Simulation summary

rev-vdW-DF2 run on otherwise H-terminated Si(001)-2×1, band of the antisymmetric Ge-H stretch of GeH3 bonded to Ge (2 modes per cell) at the reacting site before the step GeH3* → GeH* + H2(g) (at the two atoms of one dimer (Ge-GeH3 and Ge-H)), 2.4 nm² cell (remark: not checked against measurements) finished: out-of-plane IR intensity per cell = 8.9 km/mol
DFT-PBEsol run on hydroxylated α-Al2O3(0001) with a bridging OH density of 15.3 nm⁻², band of the Al-O stretch of OH bonded to two Al and Hf (mixed with the motion of the slab's own bonds; Hf-O stretch of OH bonded to Hf; one mode per cell) at the reacting site after the step O-HfCl3* + H2O → O-HfCl2(OH)* + HCl (earlier: HfCl4 binds at O-H and loses Cl as HCl), 1.4 nm² cell (remark: not checked against measurements; the product may have lower forms; less sure, as it couples to atoms that were held) finished: out-of-plane IR intensity per cell = 5.3 km/mol
r2SCAN+rVV10 run on clean AlAs(110), band of the Al-As stretch of AsH bonded to Al and C (mixed with the motion of the slab's own bonds; one mode per cell) at the reacting site after the step AsH2C(CH3)3(g) → AsHC(CH3)3* + H* (at two bonded surface atoms (bare Al and bare As)), 1.4 nm² cell (remark: not checked against measurements; the product may have lower forms) finished: out-of-plane IR intensity per cell = 5.8 km/mol
r2SCAN+rVV10 run on α-cristobalite SiO2(101) with a single-silanol density of 4.9 nm⁻², band of the Si-O stretch of OH bonded to Si (mixed with the bend of OH bonded to Si; motion of the slab's own bonds; 3 modes per cell) at the reacting site before the step O-H* + SiMe2(NMe2)2 → O-SiMe2(NMe2)* + HNMe2, 1.6 nm² cell (remark: not checked against measurements) finished: out-of-plane IR intensity per cell = 300 km/mol
DFT-PBEsol run on AlN(10-10) with 1 ML NH2 atop surface Al and 1 ML H atop surface N (one per site), band of the antisymmetric N-H stretch of weakly hydrogen-bonded NH2 bonded to Al (one mode per cell) at the reacting site after the step N-H* + Hf(NMe2)4 → N-Hf(NMe2)3* + HNMe2, 0.9 nm² cell (remark: not checked against measurements; the product may have lower forms) finished: out-of-plane IR intensity per cell = 0.0 km/mol
rev-vdW-DF2 run on (0001) face of beta-Si3N4 carrying 6.0 NH2 sites and 6.0 NH sites per nm², band of the antisymmetric N-H stretch of weakly hydrogen-bonded NH2 bonded to Si (4 modes per cell) at the reacting site before the step N-H* + SiMe3(NMe2) → N-SiMe2(NMe2)* + CH4, 1.5 nm² cell (remark: not checked against measurements) finished: out-of-plane IR intensity per cell = 15 km/mol
rev-vdW-DF2 run on otherwise H-terminated Ge(001)-2×1, band of the umbrella of SiH3 bonded to Ge (2 modes per cell) at the reacting site after the step Si2H6(g) → SiH3* + SiH3* (at the two atoms of one dimer (bare Ge and bare Ge)), 2.6 nm² cell (remark: not checked against measurements; the product may have lower forms) finished: out-of-plane IR intensity per cell = 200 km/mol
DFT-PBEsol run on hydroxylated m-HfO2(-111) with 2.3 terminal and 2.3 bridging OH groups per nm², band of the bend of OH bonded to Hf (one mode per cell) at the reacting site before the step O-H* + WF6 → O-WF5* + HF, 1.3 nm² cell (remark: not checked against measurements) finished: out-of-plane IR intensity per cell = 16 km/mol